Computed values

At the r²SCAN, quasi-harmonic to first order level, La₂OTe₂ (Ibam) shows a mean linear thermal expansion at 300 K by r2SCAN of 14.5 10⁻⁶/K, a mean linear thermal expansion from 300 to 1000 K by r2SCAN of 14.8 10⁻⁶/K, a mean Grüneisen parameter at 300 K by r2SCAN of 1.85 and a thermal pressure coefficient at 300 K by r2SCAN of 2.55 MPa/K. According to r²SCAN, quasi-harmonic to first order, pentavanadium octasulfide (C2/m) has a mean linear thermal expansion at 300 K by r2SCAN of 12.1 10⁻⁶/K, a mean linear thermal expansion from 300 to 1000 K by r2SCAN of 13.0 10⁻⁶/K, a mean Grüneisen parameter at 300 K by r2SCAN of 0.96 and a thermal pressure coefficient at 300 K by r2SCAN of 1.85 MPa/K. At the r²SCAN, quasi-harmonic to first order level, K₂LaO₁₀Sb₃ (P23) shows a mean linear thermal expansion at 300 K by r2SCAN of 7.7 10⁻⁶/K, a mean linear thermal expansion from 300 to 1000 K by r2SCAN of 9.1 10⁻⁶/K, a mean Grüneisen parameter at 300 K by r2SCAN of 1.04 and a thermal pressure coefficient at 300 K by r2SCAN of 2.35 MPa/K. According to r²SCAN, quasi-harmonic to first order, O₇Pb₂Y₂ (Fd3̄m) has a mean linear thermal expansion at 300 K by r2SCAN of 9.6 10⁻⁶/K, a mean linear thermal expansion from 300 to 1000 K by r2SCAN of 10.8 10⁻⁶/K, a mean Grüneisen parameter at 300 K by r2SCAN of 1.81 and a thermal pressure coefficient at 300 K by r2SCAN of 4.44 MPa/K. According to r²SCAN, quasi-harmonic to first order, F₂La₂LiLuO₈Si₂ (P2₁) has a mean linear thermal expansion at 300 K by r2SCAN of 8.8 10⁻⁶/K, a mean Grüneisen parameter at 300 K by r2SCAN of 1.16, a thermal pressure coefficient at 300 K by r2SCAN of 2.75 MPa/K, a thermal expansion along a at 300 K by r2SCAN of 6.2 10⁻⁶/K, a thermal expansion along b at 300 K by r2SCAN of -1.3 10⁻⁶/K and a thermal expansion along c at 300 K by r2SCAN of 19.7 10⁻⁶/K. According to r²SCAN, quasi-harmonic to first order, magnesium molybdate (P1̄) has a mean linear thermal expansion at 300 K by r2SCAN of 10.8 10⁻⁶/K, a mean linear thermal expansion from 300 to 1000 K by r2SCAN of 12.5 10⁻⁶/K, a mean Grüneisen parameter at 300 K by r2SCAN of 0.74 and a thermal pressure coefficient at 300 K by r2SCAN of 1.69 MPa/K. At the r²SCAN, quasi-harmonic to first order level, SmTa26C27 (P-3m1) shows a mean linear thermal expansion at 300 K by r2SCAN of 6.5 10⁻⁶/K, a mean linear thermal expansion from 300 to 1000 K by r2SCAN of 7.5 10⁻⁶/K, a mean Grüneisen parameter at 300 K by r2SCAN of 2.25 and a thermal pressure coefficient at 300 K by r2SCAN of 6.23 MPa/K. According to r²SCAN, quasi-harmonic to first order, N₁₆O₉WZr₁₅ (R3) has a mean linear thermal expansion at 300 K by r2SCAN of 6.6 10⁻⁶/K, a mean linear thermal expansion from 300 to 1000 K by r2SCAN of 7.7 10⁻⁶/K, a mean Grüneisen parameter at 300 K by r2SCAN of 1.56 and a thermal pressure coefficient at 300 K by r2SCAN of 3.79 MPa/K. According to r²SCAN, quasi-harmonic to first order, B₄O₈Th (C2/c) has a mean linear thermal expansion at 300 K by r2SCAN of 4.2 10⁻⁶/K, a mean linear thermal expansion from 300 to 1000 K by r2SCAN of 6.3 10⁻⁶/K, a mean Grüneisen parameter at 300 K by r2SCAN of 0.81 and a thermal pressure coefficient at 300 K by r2SCAN of 2.02 MPa/K. According to r²SCAN, quasi-harmonic to first order, orthorhombic-I hafnia has a mean linear thermal expansion at 300 K by r2SCAN of 5.7 10⁻⁶/K, a mean linear thermal expansion from 300 to 1000 K by r2SCAN of 6.9 10⁻⁶/K, a mean Grüneisen parameter at 300 K by r2SCAN of 1.44 and a thermal pressure coefficient at 300 K by r2SCAN of 4.07 MPa/K. Measurements on HfO2 (phase not stated) find a linear thermal expansion coefficient of 6.8 10⁻⁶/K. At the r²SCAN, quasi-harmonic to first order level, N₃TaTh (Pnma) shows a mean linear thermal expansion at 300 K by r2SCAN of 9.7 10⁻⁶/K, a mean linear thermal expansion from 300 to 1000 K by r2SCAN of 10.6 10⁻⁶/K, a mean Grüneisen parameter at 300 K by r2SCAN of 2.97 and a thermal pressure coefficient at 300 K by r2SCAN of 7.36 MPa/K. According to r²SCAN+rVV10, quasi-harmonic to first order, BeLi₂Mo₂N₈Si₃ (P6₃/mmc) has a mean linear thermal expansion at 300 K by r2SCAN of 6.2 10⁻⁶/K, a mean linear thermal expansion from 300 to 1000 K by r2SCAN of 8.2 10⁻⁶/K, a mean Grüneisen parameter at 300 K by r2SCAN of 1.29 and a thermal pressure coefficient at 300 K by r2SCAN of 3.49 MPa/K.